Calculations on W$_{52}$Ta$_{26}$Si$_{15}$P$_{7}$ glass with r2SCAN meta-GGA (remark: a learned potential made the glass) yield a volumetric mass density of 15.4 g cm⁻³.

Calculations on amorphous Si59C41 at 2.348 g/cm³ with r2SCAN+rVV10 (remark: a learned potential made the glass) yield a harmonic vibrational heat capacity per unit mass at 500 K of 0.971 J g⁻¹ K⁻¹ and a harmonic vibrational heat capacity per unit mass at 600 K of 1.02 J g⁻¹ K⁻¹.

With r2SCAN+rVV10, we obtain for Si$_{0.87}$Mg$_{0.13}$O$_{0.609}$N$_{0.841}$ glass (remark: a learned potential made the glass) an electronic dielectric constant of 3.28 and a static relative permittivity of 7.12.

Calculations on (Al$_{2}$O$_{3}$)$_{0.709}$(La$_{2}$O$_{3}$)$_{0.109}$(SrO)$_{0.182}$ glass with r2SCAN+rVV10 (remark: a learned potential made the glass; this method failed its lab check; its conductivities tend to be low) yield a harmonic (Allen-Feldman) thermal conductivity at 100 K of 0.446 W/m·K, a harmonic (Allen-Feldman) thermal conductivity at 150 K of 0.667 W/m·K, a harmonic (Allen-Feldman) thermal conductivity at 200 K of 0.831 W/m·K, a harmonic (Allen-Feldman) thermal conductivity at 250 K of 0.951 W/m·K, a harmonic (Allen-Feldman) thermal conductivity at 400 K of 1.15 W/m·K and a harmonic (Allen-Feldman) thermal conductivity at 500 K of 1.21 W/m·K.

With r2SCAN+rVV10, we obtain for (GeO$_{2}$)$_{0.7}$(ZrO$_{2}$)$_{0.3}$ glass (remark: a learned potential made the glass) a mass per unit volume of 4.398 g cm⁻³, a Young's modulus (Y) of 74.712 GPa, a mean cation coordination number of 4.845, a mean nearest-neighbour bond distance of 1.908 Å and a formation energy relative to the pure elements of -2.276 eV atom⁻¹.

With r2SCAN+rVV10, we obtain for (Al$_{2}$O$_{3}$)$_{0.66}$(La$_{2}$O$_{3}$)$_{0.34}$ glass (remark: a learned potential made the glass) a mass per unit volume of 4.562 g cm⁻³, a Young's modulus (Y) of 111.534 GPa, a mean cation coordination number of 5.383, a mean nearest-neighbour bond distance of 2.133 Å and a formation energy relative to the pure elements of -3.431 eV atom⁻¹.

Calculations on 81.5SiO$_{2}$·8.7Al$_{2}$O$_{3}$·9.8GeO$_{2}$ glass with r2SCAN with HSE06's shift (remark: a learned potential made the glass) yield a computed Tauc optical gap of 6.195 eV and a real part of the refractive index at 633 nm of 1.501.

With r2SCAN meta-GGA, we obtain for Cl in an interstitial position in Al$_{25}$Hf$_{12.5}$O$_{62.5}$ glass (at.%) (site-to-site average) (remark: the same calculation in HSE06 failed its lab check; a learned potential made the glass) a (+/0) defect level above the top of the valence band of 0.75 eV, a (0/−) defect level above the top of the valence band of 0.64 eV and a (+/−) defect level above the top of the valence band of 0.70 eV.

With r2SCAN+rVV10, we obtain for amorphous Si45N30C25 at 2.381 g/cm³ (remark: a learned potential made the glass) an average Born effective charge of C of -2.14 e, an average Born effective charge of N of -2.58 e and an average Born effective charge of Si of 2.91 e.

With HSE06 hybrid DFT, we obtain for Ge on Si's site in amorphous ZrSiO4 (remark: this method missed its lab check; a learned potential made the glass; only 3 of 6 sites gave a value) a σ[ε$_{vert}$(+1→0) − E$_{VBM}$] over sites of 0.36 eV.

Calculations on 41.8La$_{2}$O$_{3}$·58.2HfO$_{2}$ glass with r2SCAN with HSE06's shift (remark: a learned potential made the glass) yield a computed Tauc optical gap of 5.249 eV and a real part of the refractive index at 633 nm of 2.066.

Calculations on Ge$_{16}$Se$_{84}$ glass with r2SCAN+rVV10 (remark: a learned potential made the glass; this method failed its lab check; its conductivities tend to be low) yield a harmonic (Allen-Feldman) thermal conductivity at 600 K of 0.131 W/m·K.